Simulation summary

## fluorinated (-111) face of monoclinic-phase HfO2 carrying 18.3 fluorine atoms per square nanometer, surface Hf atom (bonded to 3 O and 3 F, and to N of the adsorbate; 2.2 Å below the adsorbate-free surface's top heavy atom) beside intact adsorbed aniline, at a coverage of 0.76/nm²
r2SCAN ΔSCF on r2SCAN+rVV10 geometries results
remark: its lab check passed, but had no case like this; the surface is metastable, as it has a lower form; a bond of the surface opens; less sure, as electrons probably drifted into a level that the hole pulls down; less sure for a transition metal in a compound
core-level Hf 4f7/2 binding-energy shift (relative to the substrate's own line): 0.61 eV
final-state (screening) part of the Hf 4f7/2 shift (relative to the substrate's own line): 0.06 eV